Computed values

| crystal | space group | system | method | remark | result |
|---|---|---|---|---|---|
| Ca2PdAu | P21/m | (010) surface, 8.9 Å film | MS0 | - | DOS near EF (about ±0.2 eV) 0.462 states/eV per atom |
| Y₃Zn₂Al₃ | No. 63 | neutral Yᵢ, 48 atoms/cell | DFT (r2SCAN) | - | DOS near EF (about ±0.4 eV) 0.598 states/eV per atom |
| ordered Ge₀.₈₇₅Si₀.₁₂₅ | No. 115 | neutral v(Ge) (site 1 of 4), 32-atom supercell, Si-rich conditions | PET-OMAD-S (machine-learned potential) | - | ΔEf 2.56 eV |
| MnPdTe | No. 160 | - | HSE12s | - | largest single-site spin moment (m_max) 4.617 μ_B |
| Ta₂MoAl₈Ni | No. 156 | - | TM | - | DOS near EF (about ±0.4 eV) 0.326 states/eV per atom |
| AuIn₈Bi₂ | No. 12 | - | DFT (r2SCAN) | doubtful: it includes the strain energy of another functional's geometry | formation energy per atom -0.03 eV/atom |
| Fe₁₃Ge₃ | No. 221 | Zn(Ge), site fraction 1/6 | MACE-MPA-0 (machine-learned potential) | - | substitutional energy 0.64 eV |
| Mn₂Pd₆Ag(1 0 0) surface | No. 12 | film 8.2 angstroms in thickness | MACE-MPA-0 (machine-learned potential) | not the ground state | E_surf 1.61 J m-2 |
| Ni3InN | Pm-3m | Zn substituting for In, 1 in 8 | HSE12 | - | DOS near EF (about ±0.4 eV) 0.207 states/eV per atom |
| NiAs-type TiSe | No. 194 | Sn(Ti), site fraction 1/18 | GFN1-xTB (tight binding) | - | DOS near EF (about ±0.4 eV) 3.673 states/eV per atom |
| Cu₃In(1 0 0) surface | No. 139 | film 9.5 angstroms in thickness | DFT (PBEsol) | - | DOS near EF (about ±0.2 eV) 0.347 states/eV per atom |
| Rb₂InBr₅ | No. 123 | - | PBEsol+D3 | - | average electron effective mass 0.41 m_e |
| RaB2SnO6 | R-3 | neutral Sn vacancy, 40-atom cell | optB88-vdW | - | total spin moment ms of the cell 4 μ_B; largest single-site spin moment (m_max) 0.392 μ_B |
| TaRuRhGa | I-4m2 | (100) surface, 6.2 Å film | TM | - | DOS near EF (about ±0.2 eV) 0.931 states/eV per atom |
| WMo₄S₄Se₆ | - | Sb(Se) (site 1 of 6) in a sheet, site fraction 1/12 | MS1 | doubtful | VBM depth below vacuum 5.58 eV |
| Zr₃As₂ | - | (001) film, thickness ≈ 10 Å | DFT (PBEsol) | - | DOS near EF (about ±0.2 eV) 0.821 states/eV per atom |
| HfTi₂Si₂(1 0 1) surface | No. 127 | film 10.5 angstroms in thickness | DFT (r2SCAN) | - | DOS near EF (about ±0.2 eV) 0.788 states/eV per atom |
| CsRbCu₂F₆ | No. 97 | - | PET-MAD-S 1.6 (machine-learned potential) | - | shear sound speed (polycrystalline) 2.065 km s⁻¹; Debye temperature from elastic wave velocities 275.7 K |
| ordered Sr₀.₈Ca₀.₂O(0 0 1) surface | No. 87 | film 10.1 angstroms in thickness | rigid-ion Morse (force field) | - | E_surf 0.61 J m-2 |
| Ag₂CdGeSe₃Te | No. 8 | - | PET-OMat-S (machine-learned potential) | - | V/N 28.7 A^3/atom |
| CuInS2 | Pnma | (010) surface, 9.5 Å film | DFT (r2SCAN) | - | E_surf 0.49 J m-2 |
| Ta5Rh | P4/mmm | - | hybrid DFT (HSE06) | doubtful: it includes the strain energy of another functional's geometry | formation energy per atom -0.25 eV/atom |
| MnAu₂Sn₆ | No. 71 | - | DFT (r2SCAN) | - | magnetization M 0.35 μB/atom |
| YTl₂InBr₆ | No. 146 | Cd(Tl) (site 2 of 2), site fraction 1/6 | DSH | - | calculated ε(lowest unoccupied) − ε(highest occupied) 1.916 eV; total spin moment ms of the cell 1 μ_B; largest single-site spin moment (m_max) 0.382 μ_B |